Simulation summary

Task: estimate the PBEsol+SOC result for HfAgZn2 [Fm-3m].
Answer: elastic constant C44 62.65 GPa, Poisson's ratio (Hill average) 0.351, longitudinal speed of sound in a polycrystal 4.043 km/s, transverse speed of sound in a polycrystal 1.938 km/s and elastic Debye temperature 257.5 K

Task: estimate the PET-OMat-S (machine-learned potential) result for ScPd2Cu [I4/mmm].
Answer: elastic constant C44 71.78 GPa, Poisson's ratio (Hill average) 0.325, longitudinal speed of sound in a polycrystal 4.864 km/s, transverse speed of sound in a polycrystal 2.479 km/s and elastic Debye temperature 331.5 K

Q: What does MACE-MPA-0 (machine-learned potential) give for V3InO6 [R3]?
A: The elastic constant C44 is 61.32 GPa, the Poisson's ratio (Hill average) is 0.359, the longitudinal speed of sound in a polycrystal is 6.995 km/s, the transverse speed of sound in a polycrystal is 3.276 km/s and the elastic Debye temperature is 490.4 K.

Task: estimate the PET-OMat-S (machine-learned potential) result for InAuNiSn [P3m1].
Answer: elastic constant C44 38.27 GPa, Poisson's ratio (Hill average) 0.349, longitudinal speed of sound in a polycrystal 3.513 km/s, transverse speed of sound in a polycrystal 1.690 km/s and elastic Debye temperature 207.7 K

Q: What does DFT (PBEsol) give for ZrPdNiSn [F-43m]?
A: The elastic constant C44 is 64.11 GPa and the Poisson's ratio (Hill average) is 0.411.

Task: estimate the SevenNet-0 (machine-learned potential) result for NiAgIn4 [P4/mmm].
Answer: elastic constant C44 12.44 GPa, Poisson's ratio (Hill average) 0.392, longitudinal speed of sound in a polycrystal 3.188 km/s, transverse speed of sound in a polycrystal 1.345 km/s and elastic Debye temperature 160.3 K

Task: estimate the SevenNet-l3i5 (machine-learned potential) result for Zr6RuIn2 [P-62m].
Answer: elastic constant C44 23.08 GPa, Poisson's ratio (Hill average) 0.437, longitudinal speed of sound in a polycrystal 3.862 km/s, transverse speed of sound in a polycrystal 1.290 km/s and elastic Debye temperature 155.4 K

Q: What does MACE-MPA-0 (machine-learned potential) give for Sr2In2O5 [I-42m]?
A: The elastic constant C44 is 39.17 GPa, the Poisson's ratio (Hill average) is 0.352, the longitudinal speed of sound in a polycrystal is 5.054 km/s, the transverse speed of sound in a polycrystal is 2.414 km/s and the elastic Debye temperature is 315.9 K.

Q: What does DFT (PBEsol) give for CsKHgTe [F-43m]?
A: The elastic constant C44 is 8.45 GPa, the Poisson's ratio (Hill average) is 0.307, the longitudinal speed of sound in a polycrystal is 2.131 km/s, the transverse speed of sound in a polycrystal is 1.124 km/s and the elastic Debye temperature is 110.5 K.

Task: estimate the MACE-MPA-0 (machine-learned potential) result for VRuIr6 [P4/mmm].
Answer: elastic constant C44 262.5 GPa, Poisson's ratio (Hill average) 0.254, longitudinal speed of sound in a polycrystal 6.064 km/s, transverse speed of sound in a polycrystal 3.480 km/s and elastic Debye temperature 475.1 K

Task: estimate the DFT (PBEsol) result for LaPtSb [P63/mmc].
Answer: elastic constant C44 37.27 GPa, Poisson's ratio (Hill average) 0.344, longitudinal speed of sound in a polycrystal 3.740 km/s, transverse speed of sound in a polycrystal 1.826 km/s and elastic Debye temperature 209.9 K

Q: What does PET-OMat-S (machine-learned potential) give for ordered Cd0.25Hg0.5Zn0.25Te [P-4m2]?
A: The elastic constant C44 is 21.95 GPa, the Poisson's ratio (Hill average) is 0.306, the longitudinal speed of sound in a polycrystal is 2.927 km/s, the transverse speed of sound in a polycrystal is 1.549 km/s and the elastic Debye temperature is 157.8 K.

Q: What does MACE-MPA-0 (machine-learned potential) give for ScBiSbInO6 [R3]?
A: The elastic constant C44 is 25.27 GPa, the highest zone-centre vibration of the computed cell is 627.2 cm⁻¹, the Poisson's ratio (Hill average) is 0.249, the longitudinal speed of sound in a polycrystal is 3.967 km/s, the transverse speed of sound in a polycrystal is 2.294 km/s and the elastic Debye temperature is 306.0 K.

Task: estimate the PET-OMat-S (machine-learned potential) result for TaNbMo4 [P-3m1].
Answer: elastic constant C44 99.32 GPa, Poisson's ratio (Hill average) 0.335, longitudinal speed of sound in a polycrystal 5.564 km/s, transverse speed of sound in a polycrystal 2.769 km/s and elastic Debye temperature 363.2 K

Q: What does MACE-MPA-0 (machine-learned potential) give for Ag2ZnSiO4 [I-42m]?
A: The elastic constant C44 is 28.77 GPa, the Poisson's ratio (Hill average) is 0.359, the longitudinal speed of sound in a polycrystal is 5.038 km/s, the transverse speed of sound in a polycrystal is 2.361 km/s and the elastic Debye temperature is 332.1 K.

Task: estimate the PET-MAD-S 1.6 (machine-learned potential) result for RbNaTeI6 [P312] (remark: doubtful: it relaxed to a cell whose proportions differ from the given one's by over 8%).
Answer: elastic constant C44 5.38 GPa, Poisson's ratio (Hill average) 0.296, longitudinal speed of sound in a polycrystal 2.005 km/s, transverse speed of sound in a polycrystal 1.080 km/s and elastic Debye temperature 97.57 K

Task: estimate the rigid-ion Morse (force field) result for NiGeO3 [R-3].
Answer: elastic constant C44 70.09 GPa, Poisson's ratio (Hill average) 0.291, longitudinal speed of sound in a polycrystal 7.353 km/s, transverse speed of sound in a polycrystal 3.995 km/s and elastic Debye temperature 620.8 K

Q: What does DFT (PBEsol) give for Sr2Au [Fm-3m]?
A: The elastic constant C44 is 1.89 GPa, the Drude plasma energy (mean over directions) is 3.528 eV, the resistivity times mean free path, ρλ (mean over directions) is 17.69 10⁻¹⁶ Ω m² and the Poisson's ratio (Hill average) is 0.391.

Task: estimate the MACE-MPA-0 (machine-learned potential) result for Sr3PdAl3Ge2 [P-62m].
Answer: elastic constant C44 42.98 GPa, Poisson's ratio (Hill average) 0.273, longitudinal speed of sound in a polycrystal 4.256 km/s, transverse speed of sound in a polycrystal 2.379 km/s and elastic Debye temperature 274.7 K

Task: estimate the MACE-MPA-0 (machine-learned potential) result for CsPbTlCl6 [P312].
Answer: elastic constant C44 4.51 GPa, Poisson's ratio (Hill average) 0.307, longitudinal speed of sound in a polycrystal 2.166 km/s, transverse speed of sound in a polycrystal 1.143 km/s and elastic Debye temperature 110.1 K

Task: estimate the GFN1-xTB (tight binding) result for GaAl3As3Bi [R3m].
Answer: elastic constant C44 13.54 GPa, Poisson's ratio (Hill average) 0.381, longitudinal speed of sound in a polycrystal 3.712 km/s, transverse speed of sound in a polycrystal 1.630 km/s and elastic Debye temperature 185.6 K

Task: estimate the PET-OMat-S (machine-learned potential) result for MnSnN2 [I-42d] (remark: not the ground state).
Answer: elastic constant C44 67.48 GPa, Poisson's ratio (Hill average) 0.343, longitudinal speed of sound in a polycrystal 5.637 km/s, transverse speed of sound in a polycrystal 2.755 km/s and elastic Debye temperature 377.6 K

Q: What does PET-OMat-S (machine-learned potential) give for MgZn2As2 [P-3m1]?
A: The elastic constant C44 is 16.89 GPa, the Poisson's ratio (Hill average) is 0.301, the longitudinal speed of sound in a polycrystal is 4.138 km/s, the transverse speed of sound in a polycrystal is 2.208 km/s and the elastic Debye temperature is 272.0 K.

Q: What does GFN1-xTB (tight binding) give for Ga4AlBP6 [P3m1]?
A: The elastic constant C44 is 36.79 GPa, the Poisson's ratio (Hill average) is 0.287, the Vickers hardness (empirical estimate) is 5.845 GPa, the longitudinal speed of sound in a polycrystal is 6.192 km/s, the transverse speed of sound in a polycrystal is 3.385 km/s and the elastic Debye temperature is 410.1 K.

Task: estimate the DFT (PBEsol) result for PbSi4C5 [R3m].
Answer: elastic constant C44 108.8 GPa, Poisson's ratio (Hill average) 0.212, longitudinal speed of sound in a polycrystal 8.207 km/s, transverse speed of sound in a polycrystal 4.961 km/s and elastic Debye temperature 718.9 K

Q: What does PET-OMAD-S (machine-learned potential) give for V2NSb [P63/mmc]?
A: The elastic constant C44 is 43.05 GPa, the Poisson's ratio (Hill average) is 0.357, the longitudinal speed of sound in a polycrystal is 5.490 km/s, the transverse speed of sound in a polycrystal is 2.585 km/s and the elastic Debye temperature is 368.2 K.

Task: estimate the SevenNet-0+D3(BJ) (machine-learned potential) result for CsHg4P2As [P4/mmm].
Answer: elastic constant C44 2.05 GPa, Poisson's ratio (Hill average) 0.422, longitudinal speed of sound in a polycrystal 1.963 km/s, transverse speed of sound in a polycrystal 0.720 km/s and elastic Debye temperature 80.97 K

Task: estimate the PET-OMAD-S (machine-learned potential) result for Al2CTe [P-4m2].
Answer: elastic constant C44 53.51 GPa, Poisson's ratio (Hill average) 0.280, longitudinal speed of sound in a polycrystal 5.972 km/s, transverse speed of sound in a polycrystal 3.299 km/s and elastic Debye temperature 412.0 K

Task: estimate the MACE-MPA-0 (machine-learned potential) result for NbZrCGe [P-6m2].
Answer: elastic constant C44 103.1 GPa, Poisson's ratio (Hill average) 0.295, longitudinal speed of sound in a polycrystal 6.332 km/s, transverse speed of sound in a polycrystal 3.413 km/s and elastic Debye temperature 455.8 K

Q: What does MACE-MPA-0 (machine-learned potential) give for Sr2PdZn [R3m]?
A: The elastic constant C44 is 7.71 GPa, the Poisson's ratio (Hill average) is 0.304, the longitudinal speed of sound in a polycrystal is 2.926 km/s, the transverse speed of sound in a polycrystal is 1.553 km/s and the elastic Debye temperature is 159.7 K.

Q: What does MACE-MPA-0 (machine-learned potential) give for Pd2CuSn4 [R-3m]?
A: The elastic constant C44 is 22.43 GPa, the Poisson's ratio (Hill average) is 0.388, the longitudinal speed of sound in a polycrystal is 3.384 km/s, the transverse speed of sound in a polycrystal is 1.446 km/s and the elastic Debye temperature is 174.7 K.

Q: What does MACE-MPA-0 (machine-learned potential) give for Ti6In2C [P4/mmm]?
A: The elastic constant C44 is 83.50 GPa, the Poisson's ratio (Hill average) is 0.278, the longitudinal speed of sound in a polycrystal is 5.532 km/s, the transverse speed of sound in a polycrystal is 3.065 km/s and the elastic Debye temperature is 400.0 K.